DFT results

AlVO4 [P-1]; r²SCAN+U; shear modulus of elasticity: 60 GPa; elastic modulus (E): 155 GPa
ReW₅La₄O₂₄ [P1, #1]; HSE06 (remark: the magnetic order is undecided); maximum on-site magnetic moment: 0.33 μ_B; magnetization: 0.02 T; ferromagnetic stabilization energy relative to the lowest competing magnetic order: 0.0 meV per magnetic atom
VLi₂KSi₄O₁₂ [C2, #5]; r2SCAN; bulk modulus: 72 GPa
Lu6Fe4Pd5 [Cmmm], (010) surface; r2SCAN; surface energy per unit area: 1.37 J/m^2
Fe7Al3B8 [P6/mmm]; r2SCAN; calculated bandgap: 0.00 eV
Sc₁₆GdBa₁₄KO₄₀ [Pm, #6], (010) surface plane; r2SCAN; surface energy per unit area: 1.00 J/m^2
Zn₃Cu₂Br₈ [P4̄, #81], Li_Zn; r²SCAN+rVV10, against HSE06's band edges; acceptor ionization energy ΔE_A from the valence band edge: 0.95 eV; deepest defect energy level (above the VBM or below the CBM, whichever is closer): 0.95 eV
VSr₂BaO₅ [I4/mcm, #140]; r2SCAN; calculated bandgap: 0.55 eV
Fe2P-type Pt₂Ge [P6̄2m, #189], compare: structure; PBEsol against the same structure relaxed again; E − E_ref (PBEsol, ref: lower-energy structure in the trial report): 27 meV atom⁻¹
WVTi₂ [Fm3̄m, #225]; r²SCAN+rVV10; maximum on-site magnetic moment: 1.95 μ_B; magnetization: 0.54 T; magnitude of the spin polarization at the Fermi level: 1 %; ferromagnetic stabilization energy relative to the lowest competing magnetic order: 69 meV per magnetic atom
AlGaZnTeSe₃ [P1, #1]; the study of doping limits (r²SCAN+rVV10, against HSE06's band edges); p-type doping limit above the VBM: 0.69 eV; n-type Fermi-level pinning position below the conduction band edge: 0.72 eV; minimum of the electron and hole doping limits: 0.69 eV
Y2Ir6Si [Fm-3m]; r2SCAN; volume per atom: 16.7 Å^3/atom